Simulation summary

| compound | symmetry | system | functional | remark | surface energy [J/m2] |
|---|---|---|---|---|---|
| MgSc2Ir | Fm-3m | (110) surface, 9.4 Å film | r2SCAN | - | 1.33 |
| CaCuAs (11-20) | P-6m2, No. 187 | d_slab = 4.1 Å | r2SCAN+rVV10 | doubtful: it includes the strain energy of another functional's geometry | 1.17 |
| Mn2GeSe4 | I-42m | (101) surface, 10.1 Å film | PBEsol | not the ground state | 0.38 |
| Ti₃GaO (110) | Cmcm, No. 63 | d_slab = 5.9 Å | SG4 | doubtful: it includes the strain energy of another functional's geometry | 2.24 |
| MoRh₂Cu (100) | I4/mmm, No. 139 | d_slab = 7.7 Å | MACE-MPA-0 (machine-learned potential) | - | 2.34 |
| MgHg₂Te₃ (010) | Cc, No. 9 | d_slab = 20.6 Å | MS-B86bl | doubtful: it includes the strain energy of another functional's geometry | 0.17 |
| AlBNP (11-20) | P3m1, No. 156 | d_slab = 7.9 Å | PET-OMat-S+D3(BJ) (machine-learned potential) | - | 1.68 |
| Ti₆MoCu (100) | I4/mmm, No. 139 | d_slab = 10.7 Å | r2SCAN | - | 1.93 |